First-principles data

PET-OMat-S+D3(BJ) (machine-learned potential) predicts that Te2As2S (space group R-3m, #166) has an elastic constant C44 of 13.80 GPa and a Poisson's ratio (Hill average) of 0.275.